First-principles data

* a shorted capacitor of polar (Pca21) Hf0.5Zr0.5O2 (001) between W(110) electrodes, 8 cation planes thick, ordered alloy, bcc W strained to fit the film, abrupt single-domain model, polarization counted from cubic fluorite, with 1/2 H added for each outermost cation at its top interface, polarized away from the top interface: PBEsol on r2SCAN+rVV10 geometries (remark: not checked against measurements) shift of the top interface's electron barrier from the stoichiometric interface's 0.19 eV
* gallium nitride (GaN), point defect Ti$_{\mathrm{i}}$, charge +1, spin 3/2, about C3v symmetry, nucleus: Ga with 4 N at 1.95 to 1.96 Å, 3.8 Å from the atom with the most spin, mean of 3 alike: r2SCAN on HSE06 geometries (remark: the ground state is unsure) quadrupole coupling eQVzz/h of ⁶⁹Ga -2.56 MHz, net spin on the atom (in its Voronoi cell) 0.011 electrons
* the reaction CCO* → C2* + O* on Rh(111): harmonic transition-state theory on optB88-vdW//rev-vdW-DF2 (remark: the same calculation in rev-vdW-DF2 missed its lab check on barriers) log10 of the forward rate constant in s⁻¹ (200 °C) -16.8, log10 of the forward rate constant in s⁻¹ (300 °C) -11.8, log10 of the forward rate constant in s⁻¹ (400 °C) -8.3, log10 of the backward rate constant in s⁻¹ (300 °C, per site at unit coverages) -2.2
* tungsten carbide (WC) in P$\bar{6}$m2, #187, Ag solute, rich limits set by the pure elements or spontaneous vacancies, ignoring other compounds: RPBE on r2SCAN geometries (remark: the same calculation in r2SCAN missed its lab check; this route is in doubt) equilibrium activation energy of diffusion by C vacancies, from its most stable site (W-rich) 8.64 eV, equilibrium activation energy of diffusion by C vacancies, from its most stable site (C-rich) 9.86 eV
* HF + Si(OH)$_3$(SiH$_3$) → SiF(OH)$_3$ + SiH$_4$ (in water), undissociated molecules at 1 mol/L in pure water, no explicit solvent: r2SCAN-D4/SMD//B3LYP-D4 (remark: checked against only a few measurements; the continuum hydrates HF too weakly) Gibbs energy of reaction at 25 °C -160.7 kJ/mol
* B2 RhZn, averaged over orientations, single crystal with fully diffuse surfaces: r2SCAN + spin-orbit coupling + a Boltzmann size-effect model (remark: not checked against measurements; its bulk resistivity comes from a calculation that missed its lab check) thin-film resistivity at 295 K (5 nm thick) 11.8 μΩ cm, thin-film resistivity at 295 K (10 nm thick) 8.58 μΩ cm, thin-film resistivity at 295 K (20 nm thick) 6.81 μΩ cm, thin-film resistivity at 295 K (50 nm thick) 5.71 μΩ cm
* TiO$_2$:Sn (α-PbO$_2$ structure, 6 Sn_Ti in the 8-f.u. cell), one quasi-random cell, stress-free, space group Pc: r2SCAN+rVV10 (remark: not checked against measurements; the α-PbO2-type cell's phonons weren't tested) shortest lattice constant 4.686 Å, middle lattice constant 5.133 Å, longest lattice constant 5.694 Å, volume per formula unit 34.24 Å³, largest displacement from an ideal site 0.13 Å
* NiCp2 adsorbed on Ni/Si-terminated NiSi(111): detailed balance with unit sticking on r2SCAN+rVV10//rev-vdW-DF2 (remark: the same calculation in rev-vdW-DF2 missed its lab check on binding energies) log10 of the desorption rate constant in s⁻¹ (200 °C) 0.7, log10 of the desorption rate constant in s⁻¹ (300 °C) 3.8, log10 of the desorption rate constant in s⁻¹ (400 °C) 6.0
* an O vacancy holding one H in amorphous In-Ga-Sn-Zn oxide (In:Ga:Sn:Zn = 2:1:1:2), charge -1, with H bonded to Zn at 1.80 Å, Sn at 1.83 Å, and 2.38 Å from the nearest O: r2SCAN meta-GGA (remark: a learned potential made the glass; this method's wavenumbers just missed their lab check) highest harmonic wavenumber of H 1644 cm-1, Bader charge of H -0.46 e
* organosilicate glass (SiCOH) with one methyl group to each Si (modelled as Si22C22O33H66), reaction Si-O + HBr → Si-Br + H-O of one molecule with one Si-O bond, at the bond with the lowest transition state found: rev-vdW-DF2 on r2SCAN+rVV10 geometries (remark: barely checked against measurements; the glass is a bond-switching model; probably about 0.2 eV too low, to judge by coupled cluster on molecules) activation barrier (from the molecule's lowest state beside the bond) 1.19 eV
* substitutional Rh on the Al site at the 52.2° Σ75 (3 $\bar{4}$ 0)/(2 $\bar{1}$1 10) asymmetric grain boundary in CsCl-type RhAl, lowest arrangement found, 3.01 antisite atoms per nm²: r2SCAN + Landauer transport (remark: this method missed its lab check on pure metals' clean boundaries) specific resistance 5.03 fΩ m², mean electron reflection probability (incident from the (3 -4 0) grain) 67.8 %, mean electron reflection probability (incident from the (2 -11 10) grain) 67.7 %, Landauer conductance per area 0.1347 ×10¹⁵ S/m²
* O_i near the a-HfO$_2$/a-InGaZnO$_4$ interface, 0.5 Å into the amorphous HfO2 from interface 1, bonded to 1 O + 1 Zn at charge +2, bonded to 1 Hf + 1 In + 1 Zn at charge -2: HISS (remark: one site in one model; its depth differs with its charge; the same calculation in HSE06 missed its lab check) transition level above valence band of amorphous InGaZnO4 (+1/0) 1.65 eV
* bond cleavage in CH$_3$CHCH$_2$* yielding CH$_3$CCH$_2$* and H* on the Mo/N-terminated (001) facet of β-phase Mo$_2$N: rev-vdW-DF2 (remark: not checked against measurements) reaction energy (each species adsorbed separately) -0.13 eV
* non-crystalline Ta$_2$O$_5$, one H2O molecule: transition-state theory on r2SCAN on r2SCAN+rVV10 geometries (remark: not checked against measurements; a learned potential made the glass; may hold only below about 10^-4 Pa; for the intact gas, which may also react with the glass; uncertain by an order of magnitude or more; a real film may be far more permeable; in some cells a lower path may be missing, or the top is approximate, as no saddle converged, or the gas reacts beyond the saddle, or one of the path's saddles is unconfirmed, so the barrier may be too low) log10 of the permeability in mol/(m s Pa) (dilute gas, 25 °C, median over 5 cells) -37.2
* amorphous In-Zn oxide (In:Zn = 5:1), O atom (bonded to 2 In and 1 Zn; to 3 In and 1 Zn without the defect; 3.23 Å from the defect) at interstitial H (charge +1; as a hydroxyl; nearest metals Zn at 2.2 Å, In at 2.5 Å, In at 2.5 Å, Zn at 2.7 Å and In at 2.8 Å): LAK on r2SCAN geometries (remark: such values missed their lab check; a learned potential made the glass) quadrupole coupling C_Q of ¹⁷O 4.13 MHz
* Si, 300 K, relaxation-time approximation: HSE06 (partly with r2SCAN force constants) + Boltzmann transport (3- and 4-phonon and isotope scattering) phonon mean free path (below which 10% of the heat is carried) 49 nm, phonon mean free path (below which 50% of the heat is carried) 520 nm, phonon mean free path (below which 90% of the heat is carried) 15000 nm